DFT results

crystal & symmetry & system & method & remark & result \\
\hline
Re2Al & I4/mmm & native Re interstitial, in an open site, not as a dumbbell, lowest such form found & PBEsol + dilute-defect thermodynamics & not checked against measurements & Arrhenius formation energy at 300 °C at exact stoichiometry 8.19 eV; effective defect formation energy E_f,eff from the local Arrhenius slope of concentration at 300 °C, off-stoichiometric with 0.2 at.% excess Al 8.66 eV; effective defect formation energy E_f,eff from the local Arrhenius slope of concentration at 300 °C, off-stoichiometric with 0.2 at.% excess Re 7.72 eV \\
RuSi (ruthenium monosilicide) & Pm-3m & native Si interstitial, in an open site, not as a dumbbell, lowest such form found & PBEsol + dilute-defect thermodynamics & not checked against measurements & Arrhenius formation energy at 300 °C at exact stoichiometry 6.39 eV; effective defect formation energy E_f,eff from the local Arrhenius slope of concentration at 300 °C, off-stoichiometric with 0.2 at.% excess Ru 7.24 eV; effective defect formation energy E_f,eff from the local Arrhenius slope of concentration at 300 °C, off-stoichiometric with 0.2 at.% excess Si 5.55 eV \\